DFT results

| compound | symmetry | method | result |
|---|---|---|---|
| hexagonal BaPt<sub>2</sub> | #191 | DFT-r2SCAN | nearest-neighbour Pt–Pt distance 2.55 angstrom; shortest Ba–Pt distance 3.43 angstrom |
| Sr2HfO4 | Pbam | DFT-r2SCAN | electron band mass 0.60 m_0 |